Computed values

Y_Hf–Y_Hf in monoclinic hafnium oxide was studied in PBE0, where its (0/1-) acceptor level above the valence band equals 1.04 eV and its (1-/2-) double acceptor level above the valence band equals 1.18 eV.